Calculated properties

According to GGA-PBEsol, the neutral point defect v_C (next to 6 Ta) in TiTaAlC [P-3m1] (32 atoms per supercell, pure elements as reference) has a formation energy of 2.74 eV.
According to PET-OMat-S (machine-learned potential), the neutral point defect v_Ga in A15 Mo3Ga (32-atom supercell, Ga-rich conditions) has a formation energy of 3.22 eV.
At the r²SCAN level, a neutral Ge-on-Sb antisite in Ge2SbGaTe5 [P3m1] (36-atom cell, from the pure elements) (remark: doubtful: it includes the strain energy of another functional's geometry) shows a formation energy of 0.21 eV.
According to GGA-PBE, the neutral point defect N_Al in a sheet of AlN (32-atom supercell, Al-rich conditions) has a formation energy of 10.31 eV.
At the PET-OMat-S (machine-learned potential) level, the neutral point defect C_Si (next to 4 Si) in Si5C3 [P-43m] (32-atom supercell, Si-rich conditions) shows a formation energy of -2.85 eV.
At the MACE-MPA-0 (machine-learned potential) level, the neutral point defect In_Sc in ScIn2GaO6 [R3] (40 atoms per supercell, pure elements as reference) shows a formation energy of 4.76 eV.
At the GGA-PBE level, the neutral point defect Al_i in Mg14AlBi [P-6m2] (32 atoms per supercell, pure elements as reference) (remark: doubtful) shows a formation energy of 1.28 eV.
At the PET-OMat-S (machine-learned potential) level, the neutral point defect v_O in rutile-type SiO2 (-3.6% biaxial (001) strain, 24-atom supercell, Si-rich conditions) shows a formation energy of 2.29 eV.
At the vdW-DF-cx level, a neutral Te vacancy in Cd4TeSe3 [P-43m] (32-atom cell, from the pure elements) (remark: doubtful: it includes the strain energy of another functional's geometry) shows a formation energy of 1.99 eV.
At the r²SCAN level, the neutral point defect As_In (next to 1 As and 3 Sb) in In3Ga2As3Sb2 [Cm] (30 atoms per supercell, pure elements as reference) shows a formation energy of 1.38 eV.
At the DFT-LDA level, the neutral point defect v_Ir in TiIrO4 [Cmmm] (24 atoms per supercell, pure elements as reference) shows a formation energy of 3.77 eV.
At the LAK level, the neutral point defect v_Zr in ordered Hf0.5Zr0.5Mo2 [F-43m] (24 atoms per supercell, pure elements as reference) (remark: doubtful: it includes the strain energy of another functional's geometry) shows a formation energy of 5.45 eV.
At the PET-OMat-S (machine-learned potential) level, a neutral Se vacancy in Sn2SeTe [R-3m] (28-atom cell, from the pure elements) shows a formation energy of 1.92 eV.
According to MACE-MPA-0 (machine-learned potential), the neutral point defect As_In (next to 1 As and 5 Br) in a sheet of Bi2In2As3Br3 (20 atoms per supercell, pure elements as reference) (remark: doubtful: it includes the strain energy of another functional's geometry) has a formation energy of 1.21 eV.
According to AM05, a neutral Zr vacancy in ZrTiH2 [Pmmm] (32-atom cell, from the pure elements) (remark: doubtful: it includes the strain energy of another functional's geometry) has a formation energy of 2.80 eV.
According to GGA-PBEsol, the neutral point defect v_P (site 4 of 5) in ordered Ga0.4Al0.6P [Cm] (30 atoms per supercell, pure elements as reference) has a formation energy of 3.98 eV.
At the PET-MAD-S 1.6 (machine-learned potential) level, the neutral point defect v_W in TiWSi4 [F222] (36 atoms per supercell, pure elements as reference) shows a formation energy of 2.86 eV.
According to PET-OMat-S (machine-learned potential), the neutral point defect Li_Mg in LiMgH3 [R3c] (70 atoms per supercell, pure elements as reference) has a formation energy of 0.56 eV.
At the GGA-PBE level, the neutral point defect v_Al (next to 2 As and 2 P) in Al3PAs2 [Imm2] (30 atoms per supercell, pure elements as reference) shows a formation energy of 4.44 eV.
At the MACE-MPA-0+D3(BJ) (machine-learned potential) level, the neutral point defect Cd_Zn in ordered Cd0.75Zn0.25S [P3m1] (32 atoms per supercell, pure elements as reference) shows a formation energy of 0.16 eV.
According to SevenNet-l3i5 (machine-learned potential), the neutral point defect Ti_Hf in ordered Hf0.75Ti0.25N [Pm-3m] (32 atoms per supercell, pure elements as reference) has a formation energy of 0.17 eV.
At the vdW-DF-C09 level, the neutral point defect v_O (next to 3 Ga and 1 Mg) in MgZnGa4O8 [F-43m] (28 atoms per supercell, pure elements as reference) (remark: doubtful: it includes the strain energy of another functional's geometry) shows a formation energy of 5.68 eV.
At the GGA-PBE level, the neutral point defect v_N in TaWN2 [Imm2] (32 atoms per supercell, pure elements as reference) shows a formation energy of 1.52 eV.
At the LAK level, the neutral point defect v_Al (site 2 of 6) in TaNbMo2Al12 [Pmmm] (32 atoms per supercell, pure elements as reference) (remark: doubtful: it includes the strain energy of another functional's geometry) shows a formation energy of 0.89 eV.
At the r²SCAN level, the neutral point defect Ga_Al (site 4 of 4) in YGaAl4N6 [Cm] (36 atoms per supercell, pure elements as reference) (remark: doubtful: it includes the strain energy of another functional's geometry) shows a formation energy of 2.03 eV.
According to r2SCAN+rVV10, the neutral point defect Se_W in NbWSe4 [P-6m2] ((0001) biaxial strain ε = -2.4%, 24-atom cell, relative to the pure elements) has a formation energy of 5.28 eV.
According to TPSS, a neutral K vacancy in K2As2SnS6 [P-3] (33-atom cell, from the pure elements) (remark: doubtful: it includes the strain energy of another functional's geometry) has a formation energy of 3.29 eV.
At the GGA-PBEsol level, the neutral point defect v_Li in LiCuIn2Te4 [I-4] ((001) biaxial strain ε = +2%, 32-atom cell, relative to the pure elements) shows a formation energy of 2.12 eV.
According to r²SCAN, a neutral Ag vacancy in Nb3Ag [P2/m] (32-atom cell, Nb-rich) has a formation energy of 2.33 eV.
According to MACE-MPA-0 (machine-learned potential), a neutral Ga vacancy (next to 1 Ga, 1 S and 2 Se) in a sheet of Ga2SeS (36-atom cell, from the pure elements) has a formation energy of 2.42 eV.
According to GGA-PBEsol, a neutral B vacancy in Fe2B [I4/mcm] (24-atom cell, B-rich) has a formation energy of 1.92 eV.
At the MACE-MPA-0 (machine-learned potential) level, the neutral point defect v_Zr (site 1 of 2) in ordered Hf0.25Zr0.75O2 [P-42m] (24 atoms per supercell, pure elements as reference) shows a formation energy of 15.45 eV.